Crystal & Symmetry & System & Theory & Remark & Result & measured \\
\hline
Sc2(TeO3)3 & P21/c & - & an optimally tuned hybrid (PBE-based, with a spin-orbit correction) & - & computed direct–fundamental bandgap difference (optimally tuned hybrid functional) 0.03 eV & - \\
Sm₃Au₃Bi₄ & I4̄3d, No. 220 & (110) surface & DFT-r2SCAN & - & surface energy per unit area 0.9 J/m² & - \\
CoTi₆N₄ & Cmcm, No. 63 & - & r2SCAN+rVV10 & - & bulk modulus K 241 GPa & - \\
Pd₇Cu & Fm3̄m, No. 225 & - & DFT-r2SCAN & - & theoretical density 11.51 g cm⁻³; energy relative to competing phases 0 meV per atom; E_coh 4.10 eV per atom; D(E_F) 1.19 per eV per atom & - \\
Ca₃MoN₄ & Pmn2₁, No. 31 & - & DFT-r2SCAN & - & computed bandgap 3.0 eV & - \\
cementite-type Pd₃Si & - & - & DFT-r2SCAN & - & ρ_ph(300 K) along the best-conducting direction (r2SCAN) 19.21 micro-ohm cm & - \\
dizirconium silicide (Zr₂Si) & I4/mcm, No. 140 & - & DFT-r2SCAN & - & spin polarization of the current (negative for minority spin) 0.00 %; minimum plasma frequency over all directions 2.77 eV; free-carrier plasma frequency along the direction where it is highest 4.69 eV; ρ × λ 19.5 10⁻¹⁶ Ω m²; product of bulk resistivity and mean free path along the most favourable axis 11.9 10⁻¹⁶ Ω m²; ρ_0λ along the worst transport axis 28.7 10⁻¹⁶ Ω m² & - \\
HgZnS₂ & P4̄m2, No. 115 & - & r2SCAN+rVV10 & - & bulk modulus K 71 GPa & - \\
Ca₃ZnO & Imma, No. 74 & - & DFT-r2SCAN & - & net magnetic moment μ 0.0 Bohr magnetons per atom & - \\
indium titanate (In₂TiO₅) & Pnma, No. 62 & temperature: 300 & DFT-HSE06 & - & lattice part of the thermal conductivity parallel to c at 300 K (Boltzmann transport theory, HSE06 hybrid DFT) 4.12 W/m·K & - \\
Ti₂BN & Cmcm, No. 63 & - & DFT-r2SCAN & - & r2SCAN resistivity of a square wire of width 8 nm at 300 K, including any spin-orbit correction 37.7 micro-ohm cm; Drude momentum relaxation time of electrons at 300 K in r2SCAN, with any spin-orbit coupling correction included 12.1 fs; Ziman resistivity ρ_e-ph at T = 77 K (r²SCAN plus SOC correction, if any) 1.93 micro-ohm cm; r2SCAN plasma energy including any spin-orbit correction 3.77 eV; temperature coefficient of the phonon-limited resistivity at 300 K (r2SCAN, with any spin-orbit correction) 0.453 % per K; ratio of the largest to the smallest principal resistivity 1.38 & - \\
Pt₂Sn & I4/mmm, No. 139 & - & DFT-r2SCAN & - & bulk modulus K 170 GPa & - \\
ZrGeTe₄ & Cmc2₁, No. 36 & - & rev-vdW-DF2 & - & ΔH_f -0.5 eV per atom & - \\
HfSnSi4O12 & C2/c & - & DFT-HSE06 & - & computed direct band gap 5.79 eV & - \\
BaGd2O4 & Pnma & - & r2SCAN with the gap of HSE06, with independent particles & - & extinction coefficient k of the film at 365 nm 0.00; film refractive index at 365 nm 2.11 & - \\
Mo₂Fe₃Si & R3̄m, No. 166 & - & OFR2 & the magnetic order is undecided & maximum local magnetic moment 1.79 μ_B; magnetization 0.00 T; unsigned degree of spin polarisation at E_F 0.00 %; FM stabilisation energy against the most favourable competing order -1 meV per magnetic atom & - \\
ScTi₄N₅ & I4/m, No. 87 & - & DFT-PBEsol & - & ρ(300 K) 18 micro-ohm cm & - \\
BaAu2GeSe4 & C2221 & carriers: electrons & HSE06 with spin-orbit coupling where it matters, over all directions & - & average electron effective mass 0.50 m_e & - \\
Pb₆Se₅ & C2/m, No. 12 & - & r2SCAN with spin-orbit coupling & - & E_inv (r2SCAN, negative for inverted bands) -0.29 eV & - \\
Ge(SeO3)2 & P21/c & - & r2SCANh & - & ε(0) 7 & - \\
Cd₂Sn₂As₃P & C2, No. 5 & (001) surface & DFT-r2SCAN & - & surface energy per unit area 0.6 J/m² & - \\
AgGa5S8 & P-42m & - & DFT-r2SCAN & - & bulk modulus K 45 GPa & - \\
Ba₂Au₃Zn & Imm2, No. 44 & - & r2SCAN+rVV10 & - & shear modulus G 15 GPa; E-modulus 40 GPa & - \\
Nb₃SiC & Cmcm, No. 63 & compare: mixture & DFT-PBEsol & - & band gap calculated with the PBEsol functional 0.00 eV & - \\
Bi₂OSe₂ & P4/nmm, No. 129 & - & HSE06+D3 & - & net magnetic moment μ 0.0 Bohr magnetons per atom & - \\
Mg₃Rh₄Cd & R3̄m, No. 166 & - & DFT-r2SCAN & - & theoretical density 8.17 g cm⁻³; energy relative to competing phases 17 meV per atom; E_coh 3.87 eV per atom; D(E_F) 0.49 per eV per atom & - \\
BaAgSF & P4/nmm, No. 129 & (102) surface & r2SCAN+rVV10 & - & surface energy per unit area 0.6 J/m² & - \\
Ca₂Ge₃O₈ & C2/m, No. 12 & - & r2SCANh, of the electrons alone, at long wavelengths & - & optical anisotropy Δn 0.087; index of refraction 1.811 & - \\
chalcopyrite CuGaTe2 & I-42d & - & DFT-r2SCAN & - & κ_lat along the a axis at 300 K from the phonon Boltzmann equation in r2SCAN 11.82 W/m·K; component of the lattice thermal conductivity tensor along b at 300 K (DFT-r2SCAN, BTE) 11.82 W/m·K; c-axis phonon thermal conductivity κ_ph at T = 300 K (Boltzmann transport equation, r²SCAN meta-GGA) 11.90 W/m·K; phonon mean free path at which the normalized cumulative κ_L reaches 0.5 (BTE with r2SCAN, T = 300 K) 174.5 nm; average LTC at 300 K excluding isotope scattering, from r2SCAN Boltzmann transport calculations 12.09 W/m·K; four-phonon contribution to the total scattering rate of heat-carrying phonons at 300 K (BTE, r2SCAN) 14.8 % & thermal conductivity 0.064 W/(cm K) (chalcopyrite) \\
CuGeAsS & R3m & - & HSE06 with spin-orbit coupling where it matters, at 300 K & - & conduction-band DOS effective mass from HSE06 0.12 m_e & - \\
ZnInAsSe & R3m, No. 160 & - & r2SCAN+rVV10 & - & V/N 26 Å³ per atom & - \\
Sc2NiIn8 & P4/mmm & - & r2SCAN, at 300 K with vibrations & - & equilibrium volume at 300 K (r2SCAN + phonons) 22.06 Å³ per atom & - \\